With r²SCAN+rVV10//rev-vdW-DF2, we obtain for the dissociation of adsorbed RhH(CO)₄ into adsorbed Rh(CO)₄ and H on NH-precovered Rh(111) (6.0 NH per nm²) (supercell area of 1.01 nm²) (remark: the same calculation in rev-vdW-DF2 missed its lab check on clean surfaces' barriers; a bond is so stretched that an adsorbate may be little more than its pieces; the layer rearranges into a higher form than its reference, and a lower one may exist; an adsorbed state may be short-lived; it may split as it lands; the slab's lower magnetic state isn't used; the top lies below the separated reactants or products) an activation barrier from the adsorbed reactant of -0.04 eV.
Calculations on P hopping between interstitial positions in NiSi in Pnma (kick-out configuration with P in place of Si at the energy minimum, transport along the fastest axis [010]) with PBEsol + harmonic transition-state theory on rescaled r²SCAN geometries and vibrations (remark: not checked against measurements; the lowest interstitial has a host atom off its site, which may take a high barrier to reach; in the undisturbed crystal it would dissolve less, bind to vacancies much more strongly and perhaps move faster; one saddle of the network is mostly a move of host atoms, with an assumed prefactor; most of the impurity would be trapped at vacancies, so a measured diffusivity would be lower; reaching this path from the most stable site may cost more) yield a log10 of the diffusivity in m²/s (100 °C) of -26.3, a log10 of the diffusivity in m²/s (400 °C) of -17.9, a log10 of the diffusivity in m²/s (800 °C) of -14.0, an activation energy of diffusion (Arrhenius slope at 400 °C) of 1.40 eV and a log10 of the diffusion prefactor D0 in m²/s (400 °C) of -7.4.
Calculations on Ga_As near the Al₂O₃/As-terminated GaAs(001) interface (3.4 Å into the GaAs from interface 2, the lower As-terminated (001) face of GaAs against Al2O3, at a site bonded to 4 Ga) with HISS (remark: one site in one model; the same calculation in HSE06 missed its lab check) yield a transition level above valence band of GaAs (-1/-2) of 0.99 eV.
Calculations on Hf-site Ca (Ca_Hf) in monoclinic HfO₂ in P2₁/c (charge -1, spin 1/2, about C1 symmetry, nucleus: Hf with 7 O at 2.04 to 2.20 Å, 2.09 Å from the atom with the most spin) with DD-PBE0 on HSE06 geometries (remark: this charge is never the stable one; the isotropic part lacks core polarization) yield an isotropic ¹⁷⁷Hf hyperfine coupling a of -21.2 MHz and an axial ¹⁷⁷Hf hyperfine coupling b (A∥ = a + 2b) of -0.78 MHz.
Calculations on the F-B pair (F_O–B_Mg) in MgO in Fm3̄m (charge -1, spin 1/2, about Cs symmetry, nucleus: O with 5 Mg at 1.95 to 2.05 Å, 2.82 Å from the atom with the most spin) with r²SCAN on HSE06 geometries (remark: in a test radical the isotropic part was over 25% off the all-electron value) yield an isotropic ¹⁷O hyperfine coupling a of -52.9 MHz and an axial ¹⁷O hyperfine coupling b (A∥ = a + 2b) of -5.94 MHz.
Calculations on gaseous Pt(CH3)3Cp (N₂ bath gas at 100 Pa, reactant at 10 Pa) with unimolecular rate theory on CCSD(T)//PBE0-D3(BJ) (remark: the same calculation in ωB97M-V missed its lab check on main-group rates; faster routes may be missing) yield a log10 of an upper bound on the total one-step unimolecular decomposition rate in s⁻¹ (300 °C) of -1.7 and a log10 of an upper bound on the total one-step unimolecular decomposition rate in s⁻¹ (400 °C) of 1.3.
Calculations on the P-P pair (P_Si–P_C) in 4H-SiC in P6₃mc (4H polytype, charge 0, Cs symmetry, local vibrational mode: the 2nd highest of 3, mostly of atoms other than the defect's P, in a phonon gap) with PBEsol at r²SCAN's lattice (remark: its lab check passed, but had no case like this) yield a harmonic wavenumber of 710 cm-1.
Calculations on the reaction Ti(N(CH3)2)2Cl2(g) → 1/2 TiN(s) + C(s) + 1/2 TiCl4(g) + 3/4 N2(g) + 3 CH4(g) with RPBE//rev-vdW-DF2 (remark: this method missed its lab check, putting depositions too far uphill) yield an electronic reaction energy of -2.00 eV, a reaction free energy with each gas at 1 bar (200 °C) of -4.20 eV, a reaction free energy with each gas at 1 bar (300 °C) of -4.60 eV and a reaction free energy with each gas at 1 bar (400 °C) of -4.99 eV.
With rev-vdW-DF2, we obtain for Al(CH₃)₂ on the Al-terminated (110) surface of Al₃Ta precovered with 8.6 C/nm² (supercell area of 1.4 nm²) (remark: the surface itself rearranges; the layer rearranges into a higher form than its reference, and a lower one may exist; the layer has a lower arrangement that the search missed; may include a further rebuilding of the surface) a shortest bond from adsorbate Al to surface Al of 2.80 Å, a shortest bond from adsorbate C to surface Al of 2.10 Å, a longest Al-C bond length within the adsorbate of 2.26 Å and a longest C-H bond length within the adsorbate of 1.11 Å.
With r²SCAN+rVV10//rev-vdW-DF2, we obtain for AlH(CH₃) adsorbed on the (110) face of RhAl terminated by both aluminum and rhodium and already bearing 15.8 rhodium adatoms per square nanometer (supercell area of 1.01 nm²) (remark: the same calculation in rev-vdW-DF2 missed its lab check on clean surfaces; a bond is so stretched that an adsorbate may be little more than its pieces; a pose with a barely broken bond is lower; an adsorbed state may be short-lived) a formation energy (against Al(s) and CH4(g)) of -2.08 eV and a change in adsorption energy from the clean surface (positive if weaker) of -0.53 eV.
Calculations on the reaction Si-N + CH3OH → Si-OCH3 + H-N of one molecule with one Si-N bond in amorphous SiBCN network in which 8% of the atoms are hydrogen (simulation cell Si₂₈B₂₄N₅₄C₈H₁₀) (at one 1.77 Å bond picked for a low transition state, with the attacked Si bonded to 3 N and 1 C, and the leaving N to 1 H, 1 B and 1 Si at angles of 108° and 146° to the bond) with transition-state theory on r²SCAN+rVV10 (remark: not checked against measurements; the glass is a bond-switching model; other bonds change too; this glass's gap and easiest reactions may be those of defects; no tunnelling or back reaction) yield a log10 of the rate constant in s⁻¹ (once the molecule is beside the bond, 400 °C) of 12.0, a log10 of the rate per bond in s⁻¹ (in equilibrium with the gas at 1 bar, 400 °C) of 4.6, a log10 of the rate constant in s⁻¹ (once the molecule is beside the bond, 900 °C) of 12.5 and a log10 of the rate per bond in s⁻¹ (in equilibrium with the gas at 1 bar, 900 °C) of 4.5.
With HSE06 ΔSCF on r²SCAN+rVV10 geometries, we obtain for a surface Zn atom (bonded to 2 F and O, and to Cl of the adsorbate; 1.2 Å below the adsorbate-free surface's top heavy atom) beside reacted TaCl5 (split into Cl4Ta (on F, O and Zn) and Cl (on Zn)) on ZnO(101̄0) (wurtzite), fluorinated, 11.9 F per square nanometre (areal coverage of 0.75 per square nanometer) (remark: its lab check passed, but had no case like this; the surface is metastable, as it has a lower form; other products may be lower) a core-level Zn 2p3/2 binding-energy shift (relative to the substrate's own line) of 0.53 eV.
Calculations on a Ga atom (bonded to 4 O; 2.49 Å from the defect) at an O vacancy (charge +2; the missing O was bonded to 1 Ga and 3 Zn; nearest metals Zn at 1.8 Å, Zn at 2.1 Å, Zn at 2.3 Å, Ga at 2.5 Å and Zn at 3.2 Å) in amorphous Ga-Zn-O with Ga:Zn = 1:5 with r2SCAN meta-GGA (remark: not checked against measurements; a learned potential made the glass; without the cell's charged background, about 0.2 eV higher per unit of positive charge; with the core hole its sign may differ) yield an initial-state Ga 1s binding-energy shift (relative to its element's mean in the defect-free film) of 0.21 eV and an initial-state Ga 1s binding-energy shift (relative to the same atom without the defect) of 0.32 eV.
Calculations on the dissociation of adsorbed CH₃CH₂I into adsorbed CH₂CH₂I and H on PF₃-precovered Ir(111) (2.9 PF₃ per nm²) (supercell area of 1.03 nm²) with RPBE//rev-vdW-DF2 (remark: not checked against measurements) yield a reaction energy (each species adsorbed separately) of 0.73 eV.
Calculations on H₃O⁺-assisted hydrolysis of Ge(OGeH₃)₂(OH)–OGeH₃ (a cluster mimicking GeO₂) at the Ge–O bond in water (with 3 extra explicit water molecules and 1 M etchant, via an associative route) with ωB97M-V/SMD//B3LYP-D4 (remark: this method missed its lab check; probably too high, as the hydronium must stay beside the bond) yield an electronic energy of the reactant complex relative to the separated reactants of -58.2 kJ/mol, an electronic energy of the first transition state relative to the separated reactants (Ge-O forms and H transfer) of -26.7 kJ/mol, an electronic energy of the first intermediate relative to the separated reactants (adduct) of -45.3 kJ/mol, an electronic energy of the second intermediate relative to the separated reactants (adduct) of -46.7 kJ/mol, an electronic energy of the second transition state relative to the separated reactants (H transfer) of -28.2 kJ/mol and an electronic energy of the third intermediate relative to the separated reactants (adduct) of -31.6 kJ/mol.
Calculations on polar Pca2₁ ZrO₂ with cation-site fractions of 6.25% La and 3.12% W (zero external stress, single Zr₂₉La₂WO₆₄ SQS cell, lowest-lying free (unconstrained) switching path found, 32-f.u. cell) with r²SCAN+rVV10 (remark: not checked against measurements) yield a switching barrier of 14.1 meV per formula unit.
With r²SCAN+rVV10, we obtain for the etch step (*Ge)SiH(OH)2 + H2O(g) → *GeH + SiH(OH)3(g) (H2O breaking the last Si-Ge back bond) on Ge(111) with a monolayer of H (one on each outermost Ge atom) (cell area 1.25 nm²) a zero-point correction to the activation barrier (from the adsorbed state) of 0.00 eV, a zero-point correction to the transition-state energy (relative to the separated reactants) of 0.10 eV, a zero-point correction to the adsorption energy before reaction of 0.1 eV and a zero-point correction to the reaction energy (from the separated reactants to the separated products) of -0.01 eV.
With r²SCAN with semicore states, we obtain for an O atom (bonded to 1 In and 3 Ga at 1.92 to 2.27 Å) in amorphous In-Ga-O with In:Ga = 1:5 (quenched structure 7, no defects) (remark: such values missed their lab check; a learned potential made the glass) a quadrupole coupling C_Q of ¹⁷O of -1.89 MHz.
Calculations on GaN(10-10), with one F on each top Ga and one H on each top N, after replacing 3.0 N per nm² by 3 F each (0.99 nm² cell) with r²SCAN+rVV10 (remark: a rebuilt layer, which a real surface needn't reach) yield a highest occupied level of the slab's upper half (relative to vacuum) of -8.47 eV and a lowest unoccupied level of the slab's upper half (relative to vacuum) of -5.54 eV.
Calculations on an extra F atom in amorphous Ta50Si20N30 (mean over cells, without zero-point energy) with RPBE on rescaled r²SCAN geometries (remark: not checked against measurements; a most stable site has a host atom moved to another place, and a lower one may have been missed; the glass itself settled at a site, which makes this unsure; for H in metallic glasses such barriers are mostly above the measured ones; a learned potential made the glass) yield an activation energy of diffusion of 2.34 eV.
Calculations on an Al atom (bonded to 5 O at 1.81 to 1.94 Å; 2.3 Å from the defect's centre; 3.4 Å into the amorphous Al2O3 from the electrode's outer plane) at an O vacancy (3.8 Å into the amorphous Al2O3 from the electrode's outer plane) in a stack of W(110)/a-Al₂O₃/W(110) MIM structure with 6.2 added oxygen atoms per nm² with r²SCAN ΔSCF (remark: atoms' shifts narrowly missed their lab check; one small model of the interface; the stack has a lower, rebuilt form; includes a wider rearrangement of the stack; a lower structure may be missing; a final state screened by an electron from the metal, up to 1 eV under the poorly screened one; the shift's zero is unsure by a few tenths of an eV; the frozen core made Al's shifts 12% off in test molecules) yield a core-level Al 2p binding-energy shift (relative to the mean line 3 to 5.5 Å from the metal in the amorphous Al2O3 without the defect) of 0.54 eV.
Calculations on the 13 non-hydroxyl O atoms (those within 4 Å of the defect) at interstitial H (charge +1; as a hydroxyl; nearest metals In at 2.5 Å, In at 2.7 Å, In at 2.7 Å, In at 2.8 Å and In at 2.9 Å) in amorphous In-Ga oxide (In:Ga = 2:1) with r2SCAN meta-GGA (remark: not checked against measurements; a learned potential made the glass; without the cell's charged background, about 0.2 eV higher per unit of positive charge) yield a mean initial-state O 1s binding-energy shift (relative to the same atoms without the defect) of 0.12 eV.
With rev-vdW-DF2, we obtain for Sc(N(CH3)2)3 adsorbed on Al/Sc-terminated Al3Sc(111) precovered with 15.3 Al per nm² (supercell area of 2.03 nm²) (remark: this method missed its lab check on clean surfaces; the surface itself rearranges; an adsorbed state may be short-lived) an adsorption energy (negative if bound) of -4.57 eV and a change in adsorption energy from the clean surface (positive if weaker) of -1.81 eV.
With HSE06 ΔSCF on r²SCAN+rVV10 geometries, we obtain for a surface O atom (bonded to H and Al, and to Mo of the adsorbate; 0.6 Å below the adsorbate-free surface's top heavy atom) beside reacted Mo(NtBu)2(NMe2)2 (turned into C12H31MoN4 (with H from the slab, on O)) on amorphous Al₂O₃ surface at a coverage of 7.2 OH per nm² (areal coverage of 0.45 per square nanometer) (remark: its lab check passed, but had no case like this; one small patch, and a learned potential made the glass; the surface is metastable, as it has a lower form; other products may be lower) a core-level O 1s binding energy (from the vacuum level of the adsorbate-free surface, calibrated to one measured line) of 536.96 eV and a core-level O 1s binding-energy shift (relative to the substrate's own line) of 0.97 eV.
With G0W0@ωB97X-D3(BJ)//ωB97X-D3(BJ), we obtain for gaseous CdMe (name: methylcadmium) (remark: not checked against measurements) a binding energy of occupied level 1 (counted from the highest, with levels of like energy grouped) of 7.0 eV, a binding energy of occupied level 2 (counted from the highest, with levels of like energy grouped) of 9.5 eV, a binding energy of occupied level 3 (counted from the highest, with levels of like energy grouped) of 10.5 eV, a binding energy of occupied level 4 (counted from the highest, with levels of like energy grouped) of 13.7 eV, a binding energy of occupied level 5 (counted from the highest, with levels of like energy grouped) of 17.4 eV and a binding energy of occupied level 6 (counted from the highest, with levels of like energy grouped) of 17.6 eV.
Calculations on an O atom (bonded to 2 In and 2 Zn; 3.33 Å from the defect) at an O vacancy holding one H (charge -1; as H on metal; the missing O was bonded to 5 Zn; nearest metals Zn at 1.8 Å, Zn at 1.9 Å, Zn at 2.1 Å, Zn at 2.2 Å and Zn at 2.3 Å) in amorphous In-Zn-O with In:Zn = 1:2 with r2SCAN meta-GGA (remark: such values missed their lab check; a learned potential made the glass; it may ionize in a larger cell; metals trap two of the electrons, and in HSE06 such forms are almost never as stable as charge +1) yield a quadrupole coupling C_Q of ¹⁷O of 1.00 MHz and a field-gradient asymmetry η of 0.60.
With r2SCAN meta-GGA, we obtain for a Zn atom (bonded to 5 O; 2.13 Å from the defect) at an O vacancy holding one H (charge -1; as H on metal; the missing O was bonded to 2 In, 1 Ga and 1 Zn; nearest metals In at 2.1 Å, Zn at 2.1 Å, Ga at 2.3 Å, In at 2.9 Å and Ga at 3.4 Å) in amorphous indium gallium zinc oxide with an atomic ratio of In:Ga:Zn = 2:3:1 (remark: such values missed their lab check; a learned potential made the glass; it may ionize in a larger cell; metals trap two of the electrons, and in HSE06 such forms are almost never as stable as charge +1) a quadrupole coupling C_Q of ⁶⁷Zn of -15.1 MHz and a field-gradient asymmetry η of 0.38.
Calculations on the etch step (*N)3Si(NH2) + HCl(g) → (*N)2SiCl(NH2) + *NH (HCl breaking the Si-N back bond) on amorphous Si3N4 with 4.3 NH2 and 4.3 NH per nm² (initial Si site coordination: 4 N at 1.73/1.73/1.79/1.79 Å, A_cell = 1.16 nm²) with ωB97M-V//r²SCAN+rVV10 (remark: r2SCAN+rVV10 missed its lab check on barriers; a higher saddle may lie on the way; its edge-sharing tetrahedra may be unusually reactive; one patch of a glass that a learned potential made; one site of one small amorphous model; the saddle covers only a later part of the step; the surface is metastable, as it has a lower form) yield an activation barrier (from the adsorbed state) of 1.67 eV and a transition-state energy (relative to the separated reactants) of 0.41 eV.
Calculations on interstitial H near the interface of Al2O3 on cation-terminated In0.5Ga0.5As(001) (4.4 Å into the amorphous Al2O3 from interface 1, the upper cation-terminated (001) face of In0.5Ga0.5As against Al2O3, bonded to 1 O at charge +1, bonded to 1 Al at charge -1) with TASK (remark: one site in one model; one charge is only metastable; not converged with the cell's size; its depth differs with its charge; the same calculation in HSE06 missed its lab check) yield a transition level above valence band of In0.5Ga0.5As (+1/0) of 3.50 eV and a transition level above valence band of In0.5Ga0.5As (+1/-1) of 1.30 eV.
With r2SCAN meta-GGA, we obtain for a Ga atom (bonded to 4 O; to 6 O without the defect; 2.49 Å from the defect) at an O vacancy (charge +2; the missing O was bonded to 1 In, 2 Ga and 1 Zn; nearest metals Zn at 2.4 Å, Ga at 2.5 Å, In at 2.8 Å, Ga at 2.9 Å and Ga at 3.5 Å) in amorphous indium gallium zinc oxide with an atomic ratio of In:Ga:Zn = 3:2:1 (remark: not checked against measurements; a learned potential made the glass; without the cell's charged background, about 0.2 eV higher per unit of positive charge; with the core hole its sign may differ) an initial-state Ga 1s binding-energy shift (relative to its element's mean in the defect-free film) of 0.35 eV and an initial-state Ga 1s binding-energy shift (relative to the same atom without the defect) of 0.13 eV.
With r²SCAN on HSE06 geometries, we obtain for Os on Al's site in wurtzite AlN in P63mc (charge +3, spin 1, about C3v symmetry, nucleus: N with 4 Al at 1.87 to 1.98 Å, 2.91 Å from the atom with the most spin) a quadrupole coupling eQVzz/h of ¹⁴N of 0.68 MHz and a net spin on the atom (in its Voronoi cell) of -0.008 electrons.
With r²SCAN+rVV10 with HSE06 band edges, we obtain for Sb-site Al (Al_Sb) in BiSbTe₃ in P2/m (alloy with an ordered atomic arrangement) (remark: a further charge may be stable; this method missed its lab check) an only stable charge of 0.00 e.